{"compound": "B19 MoIr", "system": "dilute Cu solute", "method": "r2SCAN", "Cu solution enthalpy [eV]": 0.51, "copper solution energy E_sol at saturation [eV]": 0.51, "ΔV_rel(Cu) [Å³]": -1.8, "solution enthalpy difference (at saturation minus from the element) [eV]": 0.00}
{"compound": "Ti2Rh5Al", "space_group": "Pbam", "system": "dilute Cu solute", "method": "r2SCAN", "Cu solution enthalpy [eV]": 0.02, "copper solution energy E_sol at saturation [eV]": 0.04, "ΔV_rel(Cu) [Å³]": -1.4, "solution enthalpy difference (at saturation minus from the element) [eV]": 0.02}
{"compound": "YZr5N4", "space_group": "C2/m", "system": "dilute Cu solute", "method": "r2SCAN", "Cu solution enthalpy [eV]": 1.97, "copper solution energy E_sol at saturation [eV]": 2.37, "ΔV_rel(Cu) [Å³]": 11.6, "solution enthalpy difference (at saturation minus from the element) [eV]": 0.41}
{"compound": "MgZr3N4", "space_group": "I4/mmm", "system": "dilute Cu solute", "method": "r2SCAN", "Cu solution enthalpy [eV]": 1.38, "copper solution energy E_sol at saturation [eV]": 1.38, "ΔV_rel(Cu) [Å³]": 1.0, "solution enthalpy difference (at saturation minus from the element) [eV]": 0.00}